Computed values

Calculations on Hf3O3N2 in Cm with r2SCAN meta-GGA (remark: signs depend on the cell's orientation) yield an electro-optic tensor element r62 of -2.11 pm/V, an electro-optic tensor element r53 of 1.88 pm/V, an electro-optic tensor element r21 of -1.54 pm/V, an electro-optic tensor element r11 of -1.08 pm/V, an electro-optic tensor element r31 of 1.05 pm/V and an electro-optic tensor element r23 of -0.77 pm/V.
With r2SCAN meta-GGA, we obtain for GaPSeS3 in P1 (remark: signs depend on the cell's orientation) an electro-optic tensor element r21 of -0.44 pm/V, an electro-optic tensor element r61 of 0.28 pm/V, an electro-optic tensor element r31 of 0.23 pm/V, an electro-optic tensor element r62 of -0.16 pm/V, an electro-optic tensor element r12 of 0.09 pm/V and an electro-optic tensor element r33 of -0.06 pm/V.
Calculations on La2Ti2O7 in Cmc21 with r2SCAN meta-GGA (remark: signs depend on the cell's orientation) yield an electro-optic tensor element r33 of -16.6 pm/V, an electro-optic tensor element r51 of -16.1 pm/V, an electro-optic tensor element r13 of -11.9 pm/V, an electro-optic tensor element r23 of -3.57 pm/V and an electro-optic tensor element r42 of 2.41 pm/V.
Calculations on Na5WO4N in Cmc21 with r2SCAN meta-GGA (remark: signs depend on the cell's orientation) yield an electro-optic tensor element r33 of -1.63 pm/V, an electro-optic tensor element r23 of 1.04 pm/V, an electro-optic tensor element r42 of 0.51 pm/V, an electro-optic tensor element r51 of -0.46 pm/V and an electro-optic tensor element r13 of 0.10 pm/V.
Calculations on Bi2Te2S in R3m with r2SCAN and r2SCAN+rVV10 (remark: signs depend on the cell's orientation) yield an electro-optic tensor element r33 of -9.90 pm/V, an electro-optic tensor element r22 of 2.60 pm/V, an electro-optic tensor element r51 of -2.57 pm/V and an electro-optic tensor element r13 of -0.92 pm/V.
With r2SCAN meta-GGA, we obtain for Y2AgAuO4 in P-6m2 (remark: signs depend on the cell's orientation) an electro-optic tensor element r22 of -0.19 pm/V.
Calculations on LaInO3 in P63cm with r2SCAN meta-GGA (remark: signs depend on the cell's orientation) yield an electro-optic tensor element r33 of -1.42 pm/V, an electro-optic tensor element r13 of 0.51 pm/V and an electro-optic tensor element r51 of 0.31 pm/V.
With r2SCAN meta-GGA, we obtain for Be2Ge2AsP3 in C2 (remark: signs depend on the cell's orientation) an electro-optic tensor element r63 of 0.70 pm/V and an electro-optic tensor element r22 of 0.04 pm/V.
With r2SCAN and r2SCAN+rVV10, we obtain for In3PS3 in Pmn21 (remark: signs depend on the cell's orientation) an electro-optic tensor element r51 of -7.79 pm/V, an electro-optic tensor element r13 of -2.87 pm/V, an electro-optic tensor element r23 of 2.75 pm/V, an electro-optic tensor element r42 of 2.56 pm/V and an electro-optic tensor element r33 of -0.43 pm/V.
Calculations on Ca2MgBiSb in Cmc21 with r2SCAN and r2SCAN+rVV10 (remark: signs depend on the cell's orientation) yield an electro-optic tensor element r23 of 3.01 pm/V, an electro-optic tensor element r33 of 2.81 pm/V, an electro-optic tensor element r13 of 1.33 pm/V, an electro-optic tensor element r51 of -1.07 pm/V and an electro-optic tensor element r42 of 1.04 pm/V.
With r2SCAN and r2SCAN+rVV10, we obtain for AgCuAl2Te4 in I-42m (remark: signs depend on the cell's orientation) an electro-optic tensor element r63 of 2.35 pm/V and an electro-optic tensor element r41 of 2.33 pm/V.
Calculations on ZnAl2Se3S in P1 with r2SCAN meta-GGA (remark: signs depend on the cell's orientation) yield an electro-optic tensor element r13 of -0.17 pm/V, an electro-optic tensor element r22 of 0.17 pm/V, an electro-optic tensor element r32 of 0.16 pm/V, an electro-optic tensor element r23 of 0.13 pm/V, an electro-optic tensor element r33 of 0.12 pm/V and an electro-optic tensor element r53 of -0.06 pm/V.